An O atom (bonded to 2 Ga and 2 Zn; to 2 Ga and 1 Zn without the defect; 3.63 Å from the defect) at interstitial H (charge -1; as a hydroxyl; nearest metals Zn at 2.3 Å, In at 2.4 Å, Zn at 2.4 Å, Zn at 2.5 Å and Zn at 2.8 Å) in am-InGaZnO4 was studied in LAK on r2SCAN geometries (remark: such values missed their lab check; a learned potential made the glass; it may ionize in a larger cell; metals trap two of the electrons, and in HSE06 such forms are almost never as stable as charge +1; includes a lasting rearrangement of the glass), where its NQCC C_Q for ¹⁷O equals 4.82 MHz.